With DFT-r2SCAN, we obtain for the monoclinic CsBaSiTe3 (131) surface (C2/m) a surface energy γ of 0.26 J/m2.
Calculations on the (0001) surface of rhombohedral silver metaantimonate (AgSbO3) (R-3c) with DFT-r2SCAN yield a surface energy γ of 1.05 J/m2.
With DFT-r2SCAN, we obtain for the half-Heusler NiZnSb (111) surface (no spin) a surface energy γ of 0.97 J/m2.
Calculations on the cubic cadmium(II) sulfide (110) surface (F-43m) with r2SCAN+rVV10 yield a surface energy γ of 0.58 J/m2.
Calculations on the (001) surface of tetragonal copper(II) aluminate (CuAl2O4) (I4_1/amd) with r2SCAN+U+rVV10 (remark: may be polar) yield a surface energy γ of 1.71 J/m2.
Calculations on the (111) surface of sulvanite Cu3VS4 (P-43m) with DFT-r2SCAN (remark: may be polar) yield a surface energy γ of 0.68 J/m2.
Calculations on the rhombohedral MoTe15O48 (2-1-13) surface (R-3) with DFT-r2SCAN yield a surface energy γ of 1.22 J/m2.
With r2SCAN+rVV10, we obtain for the monoclinic Nb3Si5As (20-1) surface (C2) a surface energy γ of 1.93 J/m2.
Calculations on the rhombohedral AlRhF6 (01-12) surface (R-3) with DFT-r2SCAN yield a surface energy γ of 0.88 J/m2.
Calculations on the triclinic Mg3Zn16AlO(OH)20F19 (110) surface (P1) with DFT-r2SCAN yield a surface energy γ of 0.71 J/m2.
With DFT-r2SCAN, we obtain for the (21-31) surface of La6TcO12 (R-3) a surface energy γ of 0.66 J/m2.
Calculations on the tetragonal Li2GaAlTe4 (100) surface (I-4) with r2SCAN+rVV10 yield a surface energy γ of 0.56 J/m2.
Calculations on the (10-10) surface of rhombohedral Ca8Ga12O25(O2) (R3m) with DFT-r2SCAN yield a surface energy γ of 1.14 J/m2.
Calculations on the rhombohedral Li3Sr2Bi (01-12) surface (R-3m) with r2SCAN+rVV10 yield a surface energy γ of 0.45 J/m2.
With r2SCAN+U, we obtain for the double perovskite Ba2NiMoO6 (111) surface (remark: may be polar) a surface energy γ of 1.55 J/m2.
With DFT-r2SCAN, we obtain for the cubic LaCoGe (211) surface (P2_13) (no spin) a surface energy γ of 1.29 J/m2.
Calculations on the tetragonal CdGa2Al2SiSb6 (110) surface (I-42d) with r2SCAN+rVV10 yield a surface energy γ of 0.67 J/m2.
With DFT-r2SCAN, we obtain for the rhombohedral Li3Ga2N3 (0001) surface (R-3m) (remark: may be polar) a surface energy γ of 1.58 J/m2.
With DFT-r2SCAN, we obtain for the tetragonal Zr3Pt2CuIn2Sb (110) surface (I-4m2) a surface energy γ of 1.83 J/m2.
With r2SCAN+rVV10, we obtain for the cubic La2Th2O7 (111) surface (Fd-3m) (remark: may be polar) a surface energy γ of 1.17 J/m2.
With DFT-r2SCAN, we obtain for the tetragonal lead titanium oxide (001) surface (P4mm) (another cut) (remark: may be polar) a surface energy γ of 2.24 J/m2.
With DFT-r2SCAN, we obtain for the orthorhombic Cs4KVWO4F8 (011) surface (Pmm2) a surface energy γ of 0.22 J/m2.
With DFT-r2SCAN, we obtain for the (011) surface of Cd15PbGe8Si8P32 (P2) a surface energy γ of 0.72 J/m2.
With DFT-r2SCAN, we obtain for the orthorhombic ScNi3 (100) surface (Cmcm) a surface energy γ of 2.06 J/m2.
Calculations on the tetragonal MgBeTe2 (001) surface (I-42d) with r2SCAN+rVV10 yield a surface energy γ of 0.67 J/m2.
With r2SCAN+rVV10, we obtain for the orthorhombic Zn4GeTe5 (110) surface (Imm2) a surface energy γ of 0.45 J/m2.
Calculations on the orthorhombic LaLu(BO3)2 (101) surface (Pmc2_1) with DFT-r2SCAN yield a surface energy γ of 0.98 J/m2.
With r2SCAN+rVV10, we obtain for the tetragonal BaLa24As23 (103) surface (I4/mmm) a surface energy γ of 0.87 J/m2.
With DFT-r2SCAN, we obtain for the cubic YVRu2 (110) surface (Fm-3m) a surface energy γ of 1.58 J/m2.
With DFT-r2SCAN, we obtain for the tetragonal TiMoSb (001) surface (I4/mmm) a surface energy γ of 0.52 J/m2.
Calculations on the (001) surface of Ti4WGe5Sb5 (P4/n) with DFT-r2SCAN yield a surface energy γ of 0.87 J/m2.
Calculations on the (001) surface of Ba2Ru2Cu4P5 (P4/mmm) with DFT-r2SCAN yield a surface energy γ of 0.73 J/m2.